Calculated properties

1. a-HfO₂ (6.7 OH/nm²), O atom (bonded to C and Ti, and to Hf of the surface; one of 3 alike) of intact adsorbed Ti(OMe)4, coverage 0.84 per nm²: r²SCAN ΔSCF on r²SCAN+rVV10 geometries (remark: its lab check passed, but had no case like this; one small patch, and a learned potential made the glass; a bond of the surface opens) E_B(O 1s) (adsorbate-free surface E_vac = 0, calibrated to one experimental line) 536.02 eV, O 1s CLS relative to the substrate component 1.67 eV, initial-state contribution to the substrate-referenced oxygen 1s binding-energy shift 1.10 eV, O 1s final-state shift vs. the substrate line 0.57 eV